Calculated properties

Crystal & Symmetry & Method & Result \\
\hline
Sc₄As₃S & Cmmm, No. 65 & r²SCAN & elastic shear modulus 65.7 GPa; modulus of elasticity 160 GPa; negative ratio of transverse to axial strain 0.22; mass per unit volume 4.57 g cm⁻³; bulk modulus 94.6 GPa; A^U 0.32 \\
SrZnPdF6 & P312 & r²SCAN & hydrostatic pressure coefficient of the energy gap -3.7 meV/GPa; computed ∂Eg/∂(ln V) 0.25 eV; computed dE_g^dir/d ln V -0.95 eV; logarithmic derivative of the magnetic moment with respect to volume 0.00; bulk modulus 68.7 GPa \\